dipalladium silicide (Pd2Si) [P-62m], Hf-on-Si substitution (HfSi), most stable of the symmetry-inequivalent sites by optB86b-vdW on r2SCAN geometries (remark: not checked against measurements) -> dissolution energy of Hf with elemental bulk Hf and Si as reference states 0.29 eV
Nb4N3 [I4/mmm], Fe-on-N substitution (FeN), most stable of the symmetry-inequivalent sites by PBEsol on r2SCAN geometries (remark: not checked against measurements) -> heat of solution of iron (references: bulk Fe, N2) 5.57 eV